First-principles data

| Crystal | Space group | Functional | Remark | Mixing energy relative to MoFe<sub>4</sub> and MoCo<sub>4</sub> in the I4/m structure [meV atom⁻¹] |
|---|---|---|---|---|
| MoFeCo<sub>3</sub> | P1, #1 | r²SCAN+rVV10 | doubtful: it includes the strain energy of another functional's geometry | 33.56 |